First-principles data

a-InGaZnO₄ model prepared by cooling at 270 K/ps, O atom (bonded to 3 In and 1 Zn; to 2 In and 2 Zn without the defect; 2.66 Å from the defect) at interstitial H (charge -1; as H on metal; nearest metals Zn at 1.7 Å, In at 1.8 Å, Zn at 2.9 Å, Ga at 3.2 Å and In at 3.4 Å)
functional: LAK on r²SCAN geometries
remark: such values missed their lab check; a learned potential made the glass; usually not the lowest form at this charge; includes a lasting rearrangement of the glass
quadrupole coupling C_Q of ¹⁷O: -2.51 MHz